| Formula | Case | Functional | Remark | Result |
|---|---|---|---|---|
| N2H4 on an otherwise clean W(110) surface | intact molecule, surface coverage 0.88 nm^-2 | r²SCAN+rVV10 | - | shortest N-W bond length between adsorbate and surface 2.28 Å; largest adsorption-induced change in N-N bond length 0.030 Å; largest N-H bond length change, adsorbed minus free molecule 0.009 Å |
| nitrogen adatom on a free-standing WS2 monolayer | adsorbate density 0.72 nm^-2 | r²SCAN+rVV10 | at best metastable, as a reacted form is lower in r2SCAN+rVV10 | shortest N-W bond length between adsorbate and surface 1.96 Å |